| crystal | symmetry | functional | remark | alloy formation energy referenced to the Fm-3m phases of platinum and ruthenium [meV per atom] |
|---|---|---|---|---|
| Ru3Pt | #221 | r²SCAN | doubtful | -18.68 |
| RuPt | P4/mmm | WC | doubtful: it includes the strain energy of another functional's geometry | 15.49 |